Q: What does HSE06@PBE give for the (010) surface of BaGa2As2 [P21/c] (19.7 Å film)?
A: The electron affinity (EA) is 2.4 eV.

Q: What does GGA-PBEsol give for a (110)-oriented surface of thortveitite-type Cd₂As₂O₇ (5.6 Å thick layer)?
A: The electron affinity (EA) is 5.6 eV.

Task: estimate the GGA-PBE result for a (010)-oriented surface of In₂GaSb₂As [Cm] (9.0 Å thick layer).
Answer: electron affinity (EA) 3.9 eV

Task: estimate the GGA-PBEsol result for a (311)-oriented surface of Ge (slab thickness 5.2 Å, H-passivated).
Answer: electron affinity (EA) 3.3 eV

Q: What does HSE06@PBE give for a (001)-oriented surface of LuAgSe₂ [P2₁2₁2₁] (6.7 Å thick layer)?
A: The electron affinity (EA) is 3.5 eV.

Q: What does WC give for a (11-20)-oriented surface of InBPSb [P3m1] (7.8 Å thick layer)?
A: The electron affinity (EA) is 3.8 eV.

Q: What does r²SCAN give for a (010)-oriented surface of hydrophilite (CaCl₂) (13.0 Å thick layer)?
A: The electron affinity (EA) is 2.2 eV.

Task: estimate the GGA-PBEsol result for the (010) surface of Sr2Si [Pnma] (10.2 Å film).
Answer: electron affinity (EA) 2.5 eV